Computed values

PtNiGe2Si2 (R-3m, No. 166) by r2SCAN => energy of formation -0.25 eV per atom